Calculated properties

Q: What does r²SCAN give for MgAg2In (space group Fm-3m) (remark: not checked against measurements; the lattice has imaginary phonons at 295 K in one or more functionals)?
A: The share of the projected density of states at the Fermi level (In p orbitals) is 54 %.

Task: estimate the r²SCAN result for Zr₃Al (space group Pm-3m) (remark: not checked against measurements).
Answer: share of the projected density of states at the Fermi level (Zr s orbitals) 5 %, share of the projected density of states at the Fermi level (Zr p orbitals) 4 %, share of the projected density of states at the Fermi level (Zr d orbitals) 82 %, share of the projected density of states at the Fermi level (Al s orbitals) 1 % and share of the projected density of states at the Fermi level (Al p orbitals) 7 %

Q: What does r²SCAN give for lithium metal (Li) (space group Im-3m) (remark: not checked against measurements)?
A: The share of the projected density of states at the Fermi level (Li s orbitals) is 72 % and the share of the projected density of states at the Fermi level (Li p orbitals) is 28 %.

Task: estimate the r²SCAN result for α-Rh₂As (remark: not checked against measurements).
Answer: share of the projected density of states at the Fermi level (Rh s orbitals) 3 %, share of the projected density of states at the Fermi level (Rh p orbitals) 4 %, share of the projected density of states at the Fermi level (Rh d orbitals) 77 %, share of the projected density of states at the Fermi level (As s orbitals) 3 % and share of the projected density of states at the Fermi level (As p orbitals) 13 %

Q: What does r²SCAN give for bcc niobium (remark: not checked against measurements)?
A: The share of the projected density of states at the Fermi level (Nb s orbitals) is 10 %, the share of the projected density of states at the Fermi level (Nb p orbitals) is 5 % and the share of the projected density of states at the Fermi level (Nb d orbitals) is 85 %.

Q: What does r²SCAN give for β-LiPb (remark: not checked against measurements; the lattice has imaginary phonons at 295 K in one or more functionals)?
A: The share of the projected density of states at the Fermi level (Li s orbitals) is 3 %, the share of the projected density of states at the Fermi level (Li p orbitals) is 3 %, the share of the projected density of states at the Fermi level (Pb s orbitals) is 11 %, the share of the projected density of states at the Fermi level (Pb p orbitals) is 83 % and the share of the projected density of states at the Fermi level (Pb d orbitals) is 1 %.

Q: What does r²SCAN give for ScNi₂Si₂ (space group I4/mmm) (remark: not checked against measurements)?
A: The share of the projected density of states at the Fermi level (Sc s orbitals) is 1 %, the share of the projected density of states at the Fermi level (Sc d orbitals) is 26 %, the share of the projected density of states at the Fermi level (Si s orbitals) is 2 %, the share of the projected density of states at the Fermi level (Si p orbitals) is 20 %, the share of the projected density of states at the Fermi level (Si d orbitals) is 1 % and the share of the projected density of states at the Fermi level (Ni s orbitals) is 2 %.

Q: What does r²SCAN give for Os₂Al₃ (space group I4/mmm) (remark: not checked against measurements)?
A: The share of the projected density of states at the Fermi level (Al s orbitals) is 4 %, the share of the projected density of states at the Fermi level (Al p orbitals) is 30 %, the share of the projected density of states at the Fermi level (Al d orbitals) is 1 %, the share of the projected density of states at the Fermi level (Os s orbitals) is 2 %, the share of the projected density of states at the Fermi level (Os p orbitals) is 4 % and the share of the projected density of states at the Fermi level (Os d orbitals) is 60 %.

Task: estimate the r²SCAN result for Pd₂B (space group Pnnm) (remark: not checked against measurements).
Answer: share of the projected density of states at the Fermi level (Pd s orbitals) 9 %, share of the projected density of states at the Fermi level (Pd p orbitals) 5 %, share of the projected density of states at the Fermi level (Pd d orbitals) 51 %, share of the projected density of states at the Fermi level (B s orbitals) 8 % and share of the projected density of states at the Fermi level (B p orbitals) 27 %

Q: What does r²SCAN give for ditantalum nitride (Ta₂N) (space group P-3m1) (remark: not checked against measurements)?
A: The share of the projected density of states at the Fermi level (Ta p orbitals) is 1 %, the share of the projected density of states at the Fermi level (Ta d orbitals) is 91 % and the share of the projected density of states at the Fermi level (N p orbitals) is 7 %.

Task: estimate the r²SCAN result for LaCu2 (space group P6/mmm) (remark: not checked against measurements).
Answer: share of the projected density of states at the Fermi level (La s orbitals) 10 %, share of the projected density of states at the Fermi level (La p orbitals) 1 %, share of the projected density of states at the Fermi level (La d orbitals) 54 %, share of the projected density of states at the Fermi level (La f orbitals) 6 %, share of the projected density of states at the Fermi level (Cu s orbitals) 8 % and share of the projected density of states at the Fermi level (Cu p orbitals) 12 %

Task: estimate the r²SCAN result for Ti2Rh (space group I4/mmm) (remark: not checked against measurements).
Answer: share of the projected density of states at the Fermi level (Ti s orbitals) 4 %, share of the projected density of states at the Fermi level (Ti p orbitals) 7 %, share of the projected density of states at the Fermi level (Ti d orbitals) 69 %, share of the projected density of states at the Fermi level (Rh s orbitals) 3 %, share of the projected density of states at the Fermi level (Rh p orbitals) 4 % and share of the projected density of states at the Fermi level (Rh d orbitals) 13 %

Task: estimate the r²SCAN result for CsCl-type MgRh (space group Pm-3m) (remark: not checked against measurements).
Answer: share of the projected density of states at the Fermi level (Mg s orbitals) 14 %, share of the projected density of states at the Fermi level (Mg p orbitals) 5 %, share of the projected density of states at the Fermi level (Rh s orbitals) 8 %, share of the projected density of states at the Fermi level (Rh p orbitals) 8 % and share of the projected density of states at the Fermi level (Rh d orbitals) 65 %

Task: estimate the r²SCAN result for Cu3Au-type ScIr₃ (remark: not checked against measurements).
Answer: share of the projected density of states at the Fermi level (Sc s orbitals) 8 %, share of the projected density of states at the Fermi level (Sc p orbitals) 1 %, share of the projected density of states at the Fermi level (Sc d orbitals) 13 %, share of the projected density of states at the Fermi level (Ir s orbitals) 4 %, share of the projected density of states at the Fermi level (Ir p orbitals) 4 % and share of the projected density of states at the Fermi level (Ir d orbitals) 70 %

Q: What does r²SCAN give for 211 MAX phase Ta₂AlC (remark: not checked against measurements)?
A: The share of the projected density of states at the Fermi level (Ta s orbitals) is 1 %, the share of the projected density of states at the Fermi level (Ta p orbitals) is 1 %, the share of the projected density of states at the Fermi level (Ta d orbitals) is 85 %, the share of the projected density of states at the Fermi level (Al p orbitals) is 6 %, the share of the projected density of states at the Fermi level (Al d orbitals) is 1 % and the share of the projected density of states at the Fermi level (C p orbitals) is 5 %.

Task: estimate the r²SCAN result for body-centered cubic vanadium (remark: not checked against measurements).
Answer: share of the projected density of states at the Fermi level (V s orbitals) 8 %, share of the projected density of states at the Fermi level (V p orbitals) 5 % and share of the projected density of states at the Fermi level (V d orbitals) 87 %

Q: What does r²SCAN give for LiAg₂Ge (space group Fm-3m) (remark: not checked against measurements)?
A: The share of the projected density of states at the Fermi level (Li s orbitals) is 2 %, the share of the projected density of states at the Fermi level (Li p orbitals) is 2 %, the share of the projected density of states at the Fermi level (Ag s orbitals) is 10 %, the share of the projected density of states at the Fermi level (Ag p orbitals) is 7 %, the share of the projected density of states at the Fermi level (Ag d orbitals) is 15 % and the share of the projected density of states at the Fermi level (Ge s orbitals) is 6 %.

Q: What does r²SCAN give for Li₂RhAl (space group F-43m) (remark: not checked against measurements)?
A: The share of the projected density of states at the Fermi level (Li s orbitals) is 7 %, the share of the projected density of states at the Fermi level (Li p orbitals) is 4 %, the share of the projected density of states at the Fermi level (Rh s orbitals) is 7 %, the share of the projected density of states at the Fermi level (Rh p orbitals) is 2 %, the share of the projected density of states at the Fermi level (Rh d orbitals) is 34 % and the share of the projected density of states at the Fermi level (Al s orbitals) is 5 %.

Task: estimate the r²SCAN result for RuSb (space group Pnma) (remark: not checked against measurements).
Answer: share of the projected density of states at the Fermi level (Ru s orbitals) 1 %, share of the projected density of states at the Fermi level (Ru p orbitals) 2 %, share of the projected density of states at the Fermi level (Ru d orbitals) 80 %, share of the projected density of states at the Fermi level (Sb s orbitals) 2 %, share of the projected density of states at the Fermi level (Sb p orbitals) 14 % and share of the projected density of states at the Fermi level (Sb d orbitals) 1 %

Task: estimate the r²SCAN result for LuPdAl (space group P-62m) (remark: not checked against measurements; the lattice has imaginary phonons at 295 K in one or more functionals).
Answer: share of the projected density of states at the Fermi level (Lu s orbitals) 4 %, share of the projected density of states at the Fermi level (Lu p orbitals) 2 %, share of the projected density of states at the Fermi level (Lu d orbitals) 42 %, share of the projected density of states at the Fermi level (Pd s orbitals) 2 %, share of the projected density of states at the Fermi level (Pd p orbitals) 4 % and share of the projected density of states at the Fermi level (Pd d orbitals) 12 %

Q: What does r²SCAN give for stage-1 LiC₆ (remark: not checked against measurements)?
A: The share of the projected density of states at the Fermi level (Li p orbitals) is 1 % and the share of the projected density of states at the Fermi level (C p orbitals) is 99 %.

Q: What does r²SCAN give for α-ThSi2-type lanthanum disilicide (remark: not checked against measurements)?
A: The share of the projected density of states at the Fermi level (La s orbitals) is 1 %, the share of the projected density of states at the Fermi level (La p orbitals) is 1 %, the share of the projected density of states at the Fermi level (La d orbitals) is 36 %, the share of the projected density of states at the Fermi level (La f orbitals) is 11 %, the share of the projected density of states at the Fermi level (Si s orbitals) is 15 % and the share of the projected density of states at the Fermi level (Si p orbitals) is 31 %.

Task: estimate the r²SCAN result for β′-AgZn (space group Pm-3m) (remark: not checked against measurements).
Answer: share of the projected density of states at the Fermi level (Ag s orbitals) 20 %, share of the projected density of states at the Fermi level (Ag p orbitals) 23 %, share of the projected density of states at the Fermi level (Ag d orbitals) 9 %, share of the projected density of states at the Fermi level (Zn s orbitals) 18 %, share of the projected density of states at the Fermi level (Zn p orbitals) 28 % and share of the projected density of states at the Fermi level (Zn d orbitals) 1 %

Task: estimate the r²SCAN result for TiRh3 (space group Pm-3m) (remark: not checked against measurements).
Answer: share of the projected density of states at the Fermi level (Ti s orbitals) 8 %, share of the projected density of states at the Fermi level (Ti p orbitals) 1 %, share of the projected density of states at the Fermi level (Ti d orbitals) 23 %, share of the projected density of states at the Fermi level (Rh s orbitals) 4 %, share of the projected density of states at the Fermi level (Rh p orbitals) 5 % and share of the projected density of states at the Fermi level (Rh d orbitals) 59 %